DFT results

We ran HSE06-D3(BJ)//r2SCAN+rVV10 with a ωB97M-V cluster correction on the etch step (*O)Si(OH)3 + H2O(g) + H2O(g) → *OH + H2O(g) + Si(OH)4(g) (H2O breaking the last Si-O back bond, with a second H2O as the proton's relay; once the site has reacted with 2 H2O) on amorphous SiO2 with a surface concentration of 1.4 free –OH sites/nm² (Si site, reactant r(Si-O) = 1.62, 1.63, 1.63, 1.64 Å, rupture of the 1.64 Å bond, A_cell = 1.45 nm²) (remark: r2SCAN+rVV10 missed its lab check on barriers; a higher saddle may lie on the way; one patch of a glass that a learned potential made; one site of one small amorphous model; the barrier may be largely the molecule's release from another site; the surface is metastable, as it has a lower form) and found that its activation energy E_a with respect to the adsorbed reactant state is 2.33 eV, its E_TS (relative to separated reactants) is 0.10 eV, its transition-state energy relative to the adsorbed products is 0.80 eV and its maximum energy increase from any state to any later state along the reaction path, counting desorption is 3.15 eV.